Computed values

HSE gives rhombohedral Bi2CaO6Sn (space group R3) (remark: without LO-TO splitting) a top optical phonon of 633 cm⁻¹.